With r2SCAN, we obtain for Ba1 Co1 Cs1 Fe1 O4 in C2/m a heat of formation of -1.8 eV atom⁻¹.